Calculated properties

At the HSE level, La3BiTe3 [R-3] shows a computed Eg of 0.86 eV. According to r2SCAN+U+rVV10, Cs3SrCr2Br9 [P-3m1] has a D(EF) of 0.076 per eV per atom. At the r2SCAN+U level, CsMo₃O₈ [P3̄m1, #164] shows an average net Bader charge per Cs atom of 0.91 e, an average net Bader charge per Mo atom of 2.56 e and an average net Bader charge per O atom of -1.08 e. According to r²SCAN, ZrCoCuAl [F-43m] has a magnetization M of 0.00 μB/atom. At the r²SCAN level, LiAgIn₂S₄ [I4̄, #82] shows a bulk modulus divided by modulus of rigidity of 2.92, a P-wave velocity VP of 4.10 km s⁻¹, a speed of sound (transverse waves) of 1.99 km s⁻¹, an average sound speed v_avg of 2.23 km s⁻¹, a Debye temperature TD of 231 K and a minimum lattice thermal conductivity of 0.54 W m-1 K-1. At the r2SCAN+SOC level, KAl(NH2)4 [C2221] shows a valence-band spin-splitting energy of 0.00 meV and a spin splitting ΔCB of 0.00 meV. At the r2SCAN+rVV10 level, Y₅Bi₄Se [I4/m, #87] shows a plasma frequency ωp of 3.05 eV, an RMS Fermi velocity of 6.85 ×10⁵ m/s, a product of resistivity and mean free path of 36.6 ×10⁻¹⁶ Ω m², a minimum plasma frequency of 3.00 eV, a Drude plasma energy (maximum over directions) of 3.14 eV and a best-axis ρλ of 34.4 ×10⁻¹⁶ Ω m². According to r2SCAN+rVV10, La₂YTe₄ [Imma, #74] has a width of the hyperbolic region of 0.07 eV and a mean ε2 over 800–2500 nm (interband only, no Drude term) of 0.62.